Computed values

Formula & Case & Theory & Remark & Electrode ε$_2$ (lower principal value, matched to film, tensile +) [%] & Principal strain ε$_{max}$ of the electrode constrained to the film lattice (negative if compressive) [%] \\
\hline
w-ZnO(0001) parallel-plate capacitor (WSi$_2$(110) plates, shorted, V = 0) & thickness of 8 cation monolayers, tetragonal WSi$_2$ clamped to the film in plane, abrupt single-domain approximation & r2SCAN+rVV10 & not checked against measurements & -5.8 & -5.1 \\